{"formula": "sodium lithium bismuth sulfide (Na₂LiBi₃S₆)", "sg": "C2/m, No. 12", "xc": "PBEsol", "remark": "doubtful: it includes the strain energy of another functional's geometry", "mixing energy relative to NaBiS₂ and LiBiS₂ in the R3̄m structure [meV/atom]": 7.334}